At the LDA level, monoclinic AlGaTe3 (Cc, #9) (-1% biaxial strain in the (100) plane) shows a cell volume per atom of 29.4 Å³/atom.
At the mBEEF level, cubic NiAu2Zn (Fm-3m, #225) shows a cell volume per atom of 14.4 Å³/atom.
According to r2SCAN+D3(BJ)-ATM, tetragonal BaMg2AgGa (I4mm, #107) has a cell volume per atom of 25.8 Å³/atom.
At the r2SCAN+D3(BJ) level, trigonal BiSbSSe2 (P3m1, #156) shows a cell volume per atom of 27.5 Å³/atom.
At the GGA-PBEsol level, orthorhombic AgInSTe (I2_12_12_1, #24) shows a cell volume per atom of 28.0 Å³/atom.
According to LAK, V3Co (Pm-3n) has a cell volume per atom of 12.9 Å³/atom.
At the r²SCAN level, ZrSn2 (I4/mcm) shows a cell volume per atom of 26.8 Å³/atom.
At the GGA-PBEsol level, trigonal BaOsRuO6 (P312, #149) (remark: doubtful) shows a cell volume per atom of 14.8 Å³/atom.
At the r²SCAN level, trigonal BaPbBO3Br (P3, #143) (-1.2% biaxial strain in the (0001) plane) shows a cell volume per atom of 22.9 Å³/atom.
According to r²SCAN, cubic NbRhCo4 (F-43m, #216) has a cell volume per atom of 12.4 Å³/atom.
According to GGA-PBEsol, TlAuI2 (C2/m) (+1% uniaxial strain along [001]) has a cell volume per atom of 39.1 Å³/atom.
At the MS-B86bl level, NbW4 (I4/mmm) shows a cell volume per atom of 16.1 Å³/atom.